| Compound | Symmetry | Theory | Formation enthalpy [eV per atom] |
|---|---|---|---|
| Mn3PdO8·4H2O | P-1 | r²SCAN+rVV10 | -1.30 |